Simulation summary

crystal & space group & functional & remark & result \\
\hline
PtAu14In & Amm2 & DFT-r2SCAN & - & average net Bader charge per Pt atom -0.29 e; average net Bader charge per Au atom -0.05 e; average net Bader charge per In atom 0.99 e \\
Mn₃Cu₂CsTe₆ & C2/m, #12 & r2SCAN+rVV10 & - & total magnetic moment per atom 1.00 μB/atom \\
BiP₅O₁₄ & Pnma, #62 & r2SCAN + spin-orbit coupling & - & energy separation of the spin-split valence bands 0.00 meV; valence-band spin-splitting coefficient α 0.00 eV Å; conduction band spin-splitting energy 0.00 meV; SOC-induced spin-splitting parameter α (conduction band) 0.00 eV Å \\
Ga₂SbSe₄ & P4/nnc, #126 & r2SCAN+rVV10 & - & energy above the hull (EAH) 0.0 meV atom⁻¹; cohesive energy of the solid 3.38 eV/atom; ρ 5.21 g/cm3; energy of formation including the spin-orbit interaction -0.567 eV/atom \\
CaPtAuSb2 & P21/m & DFT-r2SCAN & - & product of resistivity and electron mean free path along the least favourable axis 55.4 ×10⁻¹⁶ Ω m² \\
DySr₂NaF₈ & I4̄m2, #119 & DFT-HSE06 & 4f levels left out & calculated minimum direct energy gap 8.98 eV \\
MoNd₂Te₄O₁₄ & P1̄, #2 & DFT-r2SCAN & - & mean atoms-in-molecules (AIM) basin volume for Nd 15.9 Å3; mean atoms-in-molecules (AIM) basin volume for Mo 11.2 Å3; mean atoms-in-molecules (AIM) basin volume for Te 19.6 Å3; mean atoms-in-molecules (AIM) basin volume for O 15.5 Å3 \\
MnK₂RbCl₆ & P2₁/c, #14 & r2SCAN+U+rVV10 & - & Vzz(Rb) 3.21 ×10²¹ V/m²; EFG asymmetry parameter η at the Rb site 0.86; magnitude of the Rb quadrupole coupling constant 10.4 MHz; highest NQR transition frequency for Rb 5.78 MHz; Vzz(K) 1.15 ×10²¹ V/m²; EFG asymmetry parameter η at the K site 0.83 \\
C₁₁H₁₃N₃O₉Zn & P1̄, #2 & r2SCAN+rVV10 shifted to the HSE06 gap & - & refractive index n (λ → ∞) 1.69; ion-clamped dielectric constant 2.87; real refractive index (589 nm) 1.73; birefringence in the long-wavelength limit 0.289; birefringence value (Δn) at λ = 589 nm 0.319; Abbe number 28 \\
UNa₄O₅ & I4/m, #87 & DFT-r2SCAN & - & uranium 6d occupation number per atom 1.8; mean energy of the filled uranium 6d states measured from the valence band edge -2.90 eV; uranium 5f occupation number per atom 2.5; mean energy of the filled uranium 5f states measured from the valence band edge -1.57 eV; oxygen 2p occupation number per atom 4.8; mean energy of the filled oxygen 2p states measured from the valence band edge -1.74 eV \\
YScB₂O₆ & R3̄, #148 & DFT-HSE06 & - & calculated minimum direct energy gap 6.61 eV; bandgap calculated with spin–orbit coupling (SOC) 6.61 eV \\
C10H4Br2N4S4 & P21/c & r2SCAN+rVV10 & - & average net Bader charge per C atom 0.16 e; average net Bader charge per H atom 0.10 e; average net Bader charge per N atom -1.51 e; average net Bader charge per S atom 1.02 e; average net Bader charge per Br atom -0.02 e \\
MgPuSbI & R3̄m, #166 & DFT-HSE06 & - & calculated electronic band gap 0.17 eV \\
Ta2RhIrSn2 & Pm & DFT-HSE06 & - & calculated electronic band gap 1.58 eV \\
Pb₄Te₂SeS & P2/m, #10 & r2SCAN+rVV10 & - & nearest-neighbour Pb–S distance 3.02 Å; nearest-neighbour Pb–Se distance 3.07 Å; nearest-neighbour Pb–Te distance 3.20 Å \\
CH₄N₃Rb & Pnma, #62 & r2SCAN + spin-orbit coupling & - & energy separation of the spin-split valence bands 0.00 meV; valence-band spin-splitting coefficient α 0.00 eV Å; conduction band spin-splitting energy 0.00 meV; SOC-induced spin-splitting parameter α (conduction band) 0.00 eV Å \\
Bi₄Ag₂Ba₃ & C2/m, #12 & r2SCAN+rVV10 & - & wavelength of the dip in R(λ) 700 nm; reflectivity at the dip wavelength 41 % \\
Ga₃Ca₂Si & Pmm2, #25 & DFT-r2SCAN & - & elastic constant C44 32.0 GPa; elastic constant C55 64.2 GPa; elastic constant C66 32.2 GPa \\
RuTiSi & Pnma, #62 & DFT-r2SCAN & - & titanium 3d density of states at the Fermi energy per eV per titanium atom 0.36; ruthenium 4d density of states at the Fermi energy per eV per ruthenium atom 0.19; silicon 3p density of states at the Fermi energy per eV per silicon atom 0.070 \\
Ba2TaAs3 & Cmce & r2SCAN+rVV10 & - & barium 5p occupation number per atom 6.0; mean energy of the filled barium 5p states measured from the valence band edge -13.44 eV; tantalum 5d occupation number per atom 3.9; arsenic 4s occupation number per atom 1.7; mean energy of the filled arsenic 4s states measured from the valence band edge -10.08 eV; arsenic 4p occupation number per atom 4.3 \\
CaPO₃F·2H₂O & P1̄, #2 & r2SCAN+rVV10 & - & CBM effective mass 0.54 m0 \\
La6NiSb2 & P-62m & r2SCAN+rVV10 & - & magnetisation μ0M 0.043 T; spin polarization of the density of states at the Fermi level -7 % \\
TiTh₂N₄ & Cmce, #64 & DFT-r2SCAN & - & energy above the hull (EAH) 0.0 meV atom⁻¹; cohesive energy of the solid 6.95 eV/atom; ρ 9.69 g/cm3; energy of formation including the spin-orbit interaction -1.841 eV/atom \\
V₂O₁₁Se₂ & C2/c, #15 & DFT-r2SCAN & - & linear pressure coefficient of Eg 59.3 meV/GPa; calculated ∂Eg/∂(ln V) -1.80 eV; calculated hydrostatic deformation potential of the lowest direct gap (dE/d ln V) -1.81 eV; incompressibility K 30.3 GPa \\